Calculated properties

V_O close to the interface in SiO2/Si(001) model 2, 1.4 Å into the Si from interface 1, total charge 0, reaction: Si-Si + HF → Si-F + H-Si
functional: HSE06 + transition-state theory with a kT/h prefactor
remark: one path at one site in one model; may include a change elsewhere in the stack; not checked against measurements
log10 of the zero-point-corrected forward rate per second (at 125 °C): -5.1
log10 of the zero-point-corrected forward rate per second (at 400 °C): 2.5
log10 of the zero-point-corrected reverse rate per second (at 125 °C): -10.1
log10 of the zero-point-corrected reverse rate per second (at 400 °C): -0.4

butanal adsorbed on Si(100)-(2×1), with one OH and one H on each dimer, and every OH on the same side of the row, coverage 0.85 per nm², reacted: its O on 1 Si, 1 of its C on 1 Si, inserted into a surface bond, and in the surface 1 Si-Si bond opened
functional: r2SCAN+rVV10
remark: not checked against measurements; other products may be lower
reactive adsorption energy from the gas (negative if exothermic): -1.87 eV